Calculated properties

non-crystalline In–Ga–Zn oxide with [In]:[Ga]:[Zn] = 5:1:6, O atom (bonded to 2 In, 1 Ga and 2 Zn; to 1 In, 1 Ga and 2 Zn without the defect; 2.61 Å from the defect) at interstitial H (charge +1; as a hydroxyl; nearest metals Zn at 2.4 Å, Ga at 2.5 Å, In at 2.7 Å, In at 2.7 Å and In at 3.0 Å); LAK on r²SCAN geometries (remark: such values missed their lab check; a learned potential made the glass; includes a lasting rearrangement of the glass); quadrupole coupling C_Q of ¹⁷O: -2.13 MHz
non-crystalline In–Ga–Zn oxide with [In]:[Ga]:[Zn] = 1:3:2, O atom (bonded to 1 In, 1 Ga and 2 Zn at 1.83 to 2.22 Å), quenched, defect-free, sample ID 6; r²SCAN (remark: such values missed their lab check; a learned potential made the glass); quadrupole coupling C_Q of ¹⁷O: -4.22 MHz; field-gradient asymmetry η: 0.10
amorphous Ga-Zn oxide (Ga:Zn = 5:1), O atom (of a hydroxyl; neighbours Ga at 1.96 Å (which has 4 O), Ga at 2.04 Å (5 O); H at 0.966 Å; 0.97 Å from the defect) at interstitial H (charge -1; as a hydroxyl; nearest metals Ga at 2.5 Å, Zn at 2.5 Å, Ga at 2.6 Å, Ga at 2.7 Å and Ga at 2.9 Å); HSE06 on r²SCAN geometries (remark: such values missed their lab check; a learned potential made the glass; metals trap two of the electrons); quadrupole coupling C_Q of ¹⁷O: -6.51 MHz; field-gradient asymmetry η: 0.87
non-crystalline In–Ga–Zn oxide with [In]:[Ga]:[Zn] = 1:4:1, O atom (bonded to 2 Ga at 1.76 to 1.81 Å), quenched, defect-free, sample ID 7; r²SCAN (remark: such values missed their lab check; a learned potential made the glass); quadrupole coupling C_Q of ¹⁷O: 4.56 MHz; field-gradient asymmetry η: 0.81